Within GFN1-xTB (tight binding), trigonal GeBi₄Te₇ (space group P-3m1) (under biaxial strain of +1.5% in the (0001) plane) is found to have an average volume per atom of 29.1 A^3/atom.
orthorhombic niobium monophosphide (space group Pnma) (under biaxial strain of +2.4% in the (100) plane) was studied in PBEsol, where its average volume per atom equals 16.3 A^3/atom.
Within PBE, orthorhombic CsPbCl₂I (space group Pmmm) is found to have an average volume per atom of 42.6 A^3/atom.
Within r2SCAN, monoclinic BaSrCd₄Sb₄ (space group P2/m) is found to have an average volume per atom of 31.8 A^3/atom.